According to r2SCAN meta-GGA, the Cu host with Ir solute at T = 450 K has a free energy of segregation to grain boundaries of -0.126 eV, a segregation energy at the deepest site of -0.261 eV and a volume added per dissolved atom of 3.79 Å³. According to r²SCAN+rVV10 with HSE06 band edges, a BaS₃ (100) (P4̄2₁m)/RuAl₂ (001) (Fddd) stack, fit 2 has a valence offset (film less substrate) of -1.46 eV and a conduction offset (film less substrate) of 0.395 eV. At the r2SCAN meta-GGA level, Fe₅Ni (space group P3̄m1) shows a bulk modulus of 183 GPa. According to r²SCAN+rVV10, the NbB (001) (Cmcm)/Ba₂ZrO₄ (001) (I4/mmm) interface has a shortest distance across of 2.13 Å and an interface dipole of 3.02 eV. According to r²SCAN+rVV10 with HSE06 band edges, a LaRh₂ (110) (Fd3̄m)/LiB₃O₅ (100) (Pna2₁) Schottky contact (remark: this method failed a lab check: a barrier's change between two metals on one substrate) has an electron barrier of 3.71 eV and a hole barrier of 4.71 eV. According to r²SCAN+rVV10, the MgB₄ (001) (Pnma)/SrAl₄O₇ (100) (C2/c) interface has a work of separation of 1.43 J/m², a shortest distance across of 1.44 Å and an interface dipole of 2.00 eV. At the r²SCAN+rVV10 with HSE06 band edges level, I41/amd Sn(100) on P6/mmm Li3N(11-20) (remark: this method failed a lab check: a barrier's change between two metals on one substrate) shows an electron barrier of 0.380 eV and a hole barrier of 1.63 eV. According to r²SCAN+rVV10, the Zr₅Al₃C (101̄0) (P6₃/mcm)/MnSb (101̄0) (P6₃/mmc) interface has a work of separation of 2.39 J/m², a shortest distance across of 2.61 Å and a contact potential of -0.0227 eV. According to TASK, Sr₄As₂O (space group I4/mmm) has a calculated excess of the least direct gap over the band gap in TASK of 0.08 eV. At the r²SCAN+rVV10 with HSE06 band edges level, an Ag₂BaGeS₄ (100) (I4̄2m)/CuGaSe₂ (101) (I4̄2d) stack shows a valence offset (film less substrate) of -0.159 eV and a conduction offset (film less substrate) of 0.104 eV. According to HSE06 with r²SCAN's spin-orbit shift, monolayer Bi₂Te₂S stacked on monolayer In2Se3-down has a calculated lower sheet's gap of 1.50 eV. At the r²SCAN+rVV10 with HSE06 band edges level, a RbPrSe₂ (101̄1) (R3̄m)/Si (111) (Fd3̄m) stack, fit 3 (remark: 4f levels left out) shows a valence offset (film less substrate) of -1.64 eV and a conduction offset (film less substrate) of -0.237 eV.